F interstitial at the asymmetric Σ75 (3 -4 0)/(2 -11 10) grain boundary in bcc Mo (52.2°), site at rank 3 of 129 in descending stability according to a machine-learned interatomic potential, solute atoms per area 0.67 nm⁻² by r²SCAN + Landauer transport (remark: this method missed its lab check on pure metals' clean boundaries) -> ΔRA relative to the clean boundary 0.028 fΩ m², specific resistance 0.972 fΩ m², ⟨R⟩ for electrons impinging from the (3 -4 0) grain 53.7 %, ⟨R⟩ for electrons impinging from the (2 -11 10) grain 53.0 %, Landauer conductance per unit area 0.5490 ×10¹⁵ S/m²
α-cristobalite SiO2(101) with 2.4 OSiMe3 and 2.4 OH per nm², O atom (in C5H2F6O2; bonded to C, and to Si of the surface; accepting an H bond from O) of reacted hexafluoroacetylacetone (enol) (turned into C6H5F6O2 (with CH3 from the slab, on Si)), coverage 0.61 per nm² by r²SCAN on r²SCAN+rVV10 geometries (remark: one of several forms of this termination; other products may be lower) -> ground-state q_Bader(O) -1.39 e, net Bader charge of the core-ionized oxygen atom, core-hole charge included -0.80 e, screening electrons gained by the adsorbate with the core hole (Bader count, which overstates charge transfer) 0.33